First-principles data

HgSe<sub>3</sub>Zn<sub>2</sub> (Cc) by r²SCAN+rVV10 => Pugh's ductility index (B/G) 2.74, longitudinal acoustic velocity 3.80 km s⁻¹, transverse sound velocity 1.88 km s⁻¹, mean sound speed 2.11 km s⁻¹, θ<sub>D</sub> 217 K, κ<sub>L</sub>,min 0.50 W m⁻¹ K⁻¹
BaMgRhGa2 (P4/mmm) by r2SCAN meta-GGA (remark: metallic, and in good metals electrons carry most of the heat) => Pugh's ductility index (B/G) 1.71, longitudinal acoustic velocity 4.52 km s⁻¹, transverse sound velocity 2.59 km s⁻¹, mean sound speed 2.88 km s⁻¹, θ<sub>D</sub> 299 K, κ<sub>L</sub>,min 0.66 W m⁻¹ K⁻¹
GeSi3 (P-4m2) by r2SCAN meta-GGA => Pugh's ductility index (B/G) 1.37, longitudinal acoustic velocity 7.55 km s⁻¹, transverse sound velocity 4.59 km s⁻¹, mean sound speed 5.07 km s⁻¹, θ<sub>D</sub> 549 K, κ<sub>L</sub>,min 1.2 W m⁻¹ K⁻¹
GaRu<sub>5</sub>Sc<sub>2</sub>Si<sub>2</sub> (P4/mbm) by r2SCAN meta-GGA (remark: metallic, and in good metals electrons carry most of the heat) => Pugh's ductility index (B/G) 2.34, longitudinal acoustic velocity 6.21 km s⁻¹, transverse sound velocity 3.24 km s⁻¹, mean sound speed 3.63 km s⁻¹, θ<sub>D</sub> 440 K, κ<sub>L</sub>,min 1.2 W m⁻¹ K⁻¹
Mg<sub>2</sub>O<sub>6</sub>SbV (R3) by r2SCAN meta-GGA => Pugh's ductility index (B/G) 2.10, longitudinal acoustic velocity 7.79 km s⁻¹, transverse sound velocity 4.21 km s⁻¹, mean sound speed 4.69 km s⁻¹, θ<sub>D</sub> 637 K, κ<sub>L</sub>,min 1.9 W m⁻¹ K⁻¹
ordered PbZr<sub>0.5</sub>Ti<sub>0.5</sub>O<sub>3</sub> (Cm) by r2SCAN meta-GGA => Pugh's ductility index (B/G) 2.97, longitudinal acoustic velocity 4.66 km s⁻¹, transverse sound velocity 2.25 km s⁻¹, mean sound speed 2.52 km s⁻¹, θ<sub>D</sub> 313 K, κ<sub>L</sub>,min 0.88 W m⁻¹ K⁻¹
AsGaPd<sub>6</sub> (P4/mmm) by r2SCAN meta-GGA (remark: metallic, and in good metals electrons carry most of the heat) => Pugh's ductility index (B/G) 3.75, longitudinal acoustic velocity 4.65 km s⁻¹, transverse sound velocity 2.06 km s⁻¹, mean sound speed 2.33 km s⁻¹, θ<sub>D</sub> 282 K, κ<sub>L</sub>,min 0.81 W m⁻¹ K⁻¹
AlCuVZn (P4mm) by r2SCAN meta-GGA (remark: metallic, and in good metals electrons carry most of the heat) => Pugh's ductility index (B/G) 2.31, longitudinal acoustic velocity 5.57 km s⁻¹, transverse sound velocity 2.92 km s⁻¹, mean sound speed 3.26 km s⁻¹, θ<sub>D</sub> 409 K, κ<sub>L</sub>,min 1.1 W m⁻¹ K⁻¹
SrAlON (Pca21) by r2SCAN meta-GGA => Pugh's ductility index (B/G) 2.10, longitudinal acoustic velocity 6.68 km s⁻¹, transverse sound velocity 3.60 km s⁻¹, mean sound speed 4.02 km s⁻¹, θ<sub>D</sub> 494 K, κ<sub>L</sub>,min 1.3 W m⁻¹ K⁻¹
NH4SmHP3O10 (P-1) by r²SCAN+rVV10 => Pugh's ductility index (B/G) 1.71, longitudinal acoustic velocity 5.04 km s⁻¹, transverse sound velocity 2.89 km s⁻¹, mean sound speed 3.21 km s⁻¹, θ<sub>D</sub> 437 K, κ<sub>L</sub>,min 1.3 W m⁻¹ K⁻¹
OsSbS (P21/c) by r2SCAN meta-GGA => Pugh's ductility index (B/G) 1.47, longitudinal acoustic velocity 5.46 km s⁻¹, transverse sound velocity 3.26 km s⁻¹, mean sound speed 3.61 km s⁻¹, θ<sub>D</sub> 405 K, κ<sub>L</sub>,min 0.95 W m⁻¹ K⁻¹
ordered CaNiGe<sub>0.5</sub>Si<sub>0.5</sub> (P4mm) by r2SCAN meta-GGA (remark: metallic, and in good metals electrons carry most of the heat) => Pugh's ductility index (B/G) 1.66, longitudinal acoustic velocity 5.24 km s⁻¹, transverse sound velocity 3.03 km s⁻¹, mean sound speed 3.36 km s⁻¹, θ<sub>D</sub> 377 K, κ<sub>L</sub>,min 0.89 W m⁻¹ K⁻¹